Computed values

Q: What does PBEsol give for ZnPd$_2$Cu (space group Fm$\bar{3}$m) ((110) plane strained biaxially by -0.8%)?
A: The DOS near E$_F$ (about ±0.2 eV) is 0.172 states/eV per atom, the average v$_F$ is 9.617 10⁵ m/s, the E$_{strained}$ − E$_{unstrained}$ is 1.721 meV/atom and the average of the two in-plane principal stresses (tension taken as positive) is -2.626 GPa.

Task: estimate the LDA result for W$_8$Hg (space group I4/mmm).
Answer: DOS near E$_F$ (about ±0.2 eV) 0.745 states/eV per atom